DFT results

Formula  Case  Theory  Remark  Result
bare TaN(100), cubic phase, distorted  inhibitor layer of trimethoxy(propyl)silane (bound by Si(nPr)(OMe)3 → SiC6H15O3* + ½ H2), 1.54 nm² cell  RPBE//r²SCAN+rVV10  r2SCAN+rVV10 missed its lab check on layers' densities and losses; its electronic state is in doubt  saturation density of molecules, until sites are exhausted or further molecules bind over 1.8 eV more weakly than the first 1.3 molecules per nm²
a-HfO₂ slab with 6.7 surface OH per nm²  inhibitor layer of (3-aminopropyl)triethoxysilane (bound by APTES + H* → SiC7H18NO2* + C2H6O), 1.19 nm² cell  rev-vdW-DF2//r²SCAN+rVV10  r2SCAN+rVV10 missed its lab check on layers' densities and losses; one patch of a glass that a learned potential made  saturation density of molecules, until sites are exhausted or further molecules bind over 1.1 eV more weakly than the first 1.7 molecules per nm²
pristine (100) surface of TiN  inhibitor layer of (dimethylamino)dimethyl(3,3,3-trifluoropropyl)silane (bound by SiMe2(C2H4CF3)(NMe2) → SiC7H15NF3* + ½ H2), 1.78 nm² cell  rev-vdW-DF2//r²SCAN+rVV10  r2SCAN+rVV10 missed its lab check on layers' densities and losses; this layer may not form  saturation density of molecules, until sites are exhausted or further molecules bind over 0.5 eV more weakly than the first 1.7 molecules per nm²
bare ruthenium(0001)  inhibitor layer of (tert-butyl)(dimethylamino)dimethylsilane (bound by SiMe2(tBu)(NMe2) → SiC8H20N* + ½ H2), 1.57 nm² cell  optB88-vdW//r²SCAN+rVV10  r2SCAN+rVV10 missed its lab check on layers' densities and losses  saturation density of molecules, until sites are exhausted or further molecules bind over 1.1 eV more weakly than the first 1.9 molecules per nm²
bare molybdenum(110)  inhibitor layer of hexanethiol (bound by HexSH → C6H13S* + ½ H2), 1.54 nm² cell  r²SCAN+rVV10  this method missed its lab check on layers' densities and losses  saturation density of molecules, until sites are exhausted or further molecules bind over 2.0 eV more weakly than the first 5.9 molecules per nm²